* Zr2Mo (space group Fmmm): DFT-HSE06 density of states within about 0.4 eV of the Fermi energy 1.037 states/eV per atom
* intermetallic PtAu₃Al₈ (space group No. 221): DFT-PBEsol (remark: doubtful) density of states within about 0.4 eV of the Fermi energy 0.389 states/eV per atom, energy relative to the composition-weighted average of AuAl₂ and PtAl₂ in their Fm3̄m forms 1.590 meV per atom
* IrRhPt4Al6 (space group I4/mmm): rev-vdW-DF2 density of states within about 0.4 eV of the Fermi energy 0.307 states/eV per atom
* Ta₂WMoSe₈ (tantalum tungsten molybdenum selenide) (space group No. 156): v2-sregTM density of states within about 0.4 eV of the Fermi energy 0.349 states/eV per atom
* TaNbPt₂S₆Se₂ (space group No. 8): r2SCAN+D3(BJ) density of states within about 0.4 eV of the Fermi energy 0.406 states/eV per atom, highest phonon frequency at q = 0 for the cell used in the calculation 414.8 cm-1, energy relative to the composition-weighted average of NbPtS₃Se and TaPtS₃Se in their Pm forms -0.378 meV per atom
* InGa₂N₂As (space group No. 44): DFT-HSE06 density of states within about 0.4 eV of the Fermi energy 0.070 states/eV per atom
* B2 MnRh: DFT-r2SCAN (remark: not the ground state) density of states within about 0.4 eV of the Fermi energy 0.913 states/eV per atom, largest local spin magnetic moment μ_spin 4.012 Bohr magnetons; vs experiment: MnRh (tetragonal CuAu (L1_0) type, P4/mmm): ordered moment = 2.3 μB (for Mn, 77 K, neutron diffraction)
* PtGeSe₂Te₂ (space group No. 2): optB88-vdW density of states within about 0.4 eV of the Fermi energy 0.429 states/eV per atom
* intermetallic LiCa₂Mg₃Au₆ (space group No. 65): optB88-vdW density of states within about 0.4 eV of the Fermi energy 0.346 states/eV per atom
* YZrB₄ (yttrium zirconium boride) (space group No. 191), m/n superlattice, m = 1, n = 1: TM density of states within about 0.4 eV of the Fermi energy 0.235 states/eV per atom
* Fe₆AlGaSi₄ (iron aluminum gallium silicide) (space group No. 139), +3% strain along the [001] axis, no transverse cell relaxation: rMGGAC density of states within about 0.4 eV of the Fermi energy 0.537 states/eV per atom
* Pt2SnPb (space group P-6m2): DFT-r2SCAN density of states within about 0.4 eV of the Fermi energy 0.405 states/eV per atom, highest phonon frequency at q = 0 for the cell used in the calculation 176.7 cm-1, energy relative to the composition-weighted average of PtSn and PtPb in their P63/mmc forms 15.29 meV per atom
* Fe₄SiGe₃ (space group No. 229): DFT-PBEsol (remark: doubtful) density of states within about 0.4 eV of the Fermi energy 0.604 states/eV per atom
* intermetallic La₂TaNb₃Ru₆ (space group No. 107): HSE03 density of states within about 0.4 eV of the Fermi energy 0.480 states/eV per atom
* intermetallic Mg₃Zn₂ (space group No. 71): DFT-HSE06 density of states within about 0.4 eV of the Fermi energy 0.280 states/eV per atom
* intermetallic ZrNbAl (space group No. 139): mBEEF density of states within about 0.4 eV of the Fermi energy 0.806 states/eV per atom
* Zr₈SnGe₃ (zirconium tin germanide) (space group No. 107): DFT-PBEsol density of states within about 0.4 eV of the Fermi energy 0.723 states/eV per atom, polycrystalline shear modulus in the Voigt-Reuss-Hill approximation 48.69 GPa, Hill-averaged Young's modulus 128.7 GPa, highest phonon frequency at q = 0 for the cell used in the calculation 255.8 cm-1, energy relative to the composition-weighted average of Zr₂Ge and Zr₂Sn in their P4/nmm forms 17.10 meV per atom, Voigt-Reuss-Hill Poisson ratio ν_VRH 0.321
* Zr2In (space group P63/mmc): DFT-r2SCAN density of states within about 0.4 eV of the Fermi energy 0.965 states/eV per atom
* Zr₆Al₂GaC₃ (zirconium aluminum gallium carbide) (space group No. 12), biaxially strained by -3% in the (001) plane: DFT-PBEsol density of states within about 0.4 eV of the Fermi energy 0.461 states/eV per atom, strain energy 27.96 meV per atom, half-trace of the in-plane stress tensor (compression negative) -8.971 GPa
* PtF3 (space group R-3c): PBEsol+SOC density of states within about 0.4 eV of the Fermi energy 0.543 states/eV per atom
* Co2Pt8ZnCd (space group I4/mmm): DFT-r2SCAN density of states within about 0.4 eV of the Fermi energy 0.661 states/eV per atom, spin polarisation near the Fermi level -31.60 %, largest local spin magnetic moment μ_spin 2.252 Bohr magnetons
* W₂Ti₂S₇Se (space group No. 156), biaxially strained by +1.5% in the (0001) plane: rVV10 density of states within about 0.4 eV of the Fermi energy 0.322 states/eV per atom, strain energy 6.063 meV per atom, half-trace of the in-plane stress tensor (compression negative) 3.216 GPa
* InVSe₂ (indium vanadium selenide) (space group No. 187): r2SCAN+SOC density of states within about 0.4 eV of the Fermi energy 0.535 states/eV per atom
* Sc₂Pt₂Ni₂ZnIn (space group No. 115): r2SCAN+rVV10 density of states within about 0.4 eV of the Fermi energy 0.566 states/eV per atom
* intermetallic HfZrTi₈Mn₂ (space group No. 2): DFT-HSE06 density of states within about 0.4 eV of the Fermi energy 0.522 states/eV per atom, energy relative to the composition-weighted average of ZrTi₄Mn and HfTi₄Mn in their C2/m forms 0.069 meV per atom
* ZrTi₄VN₆ (zirconium titanium vanadium nitride) (space group No. 146): r2SCAN+SOC density of states within about 0.4 eV of the Fermi energy 0.432 states/eV per atom
* Zr₆Al₃CN₂ (space group No. 12): r2SCAN+D3(BJ) density of states within about 0.4 eV of the Fermi energy 0.333 states/eV per atom
* Ta₂VCN₂ (space group No. 40): DFT-r2SCAN density of states within about 0.4 eV of the Fermi energy 0.279 states/eV per atom
* TaWMo₂S₈ (tantalum tungsten molybdenum sulfide) (space group No. 156), with the lattice vectors of TaWV₂S₈: rVV10 density of states within about 0.4 eV of the Fermi energy 0.191 states/eV per atom
* intermetallic WV₂Cr (space group No. 99): DFT-HSE06 density of states within about 0.4 eV of the Fermi energy 0.708 states/eV per atom
* Ce₃Ni₂O₆ (cerium nickel oxide) (space group No. 139): DFT-r2SCAN density of states within about 0.4 eV of the Fermi energy 0.630 states/eV per atom, spin polarisation near the Fermi level 88.53 %, largest local spin magnetic moment μ_spin 0.834 Bohr magnetons
* CaRhN (space group P42/mmc): HISS density of states within about 0.4 eV of the Fermi energy 0.259 states/eV per atom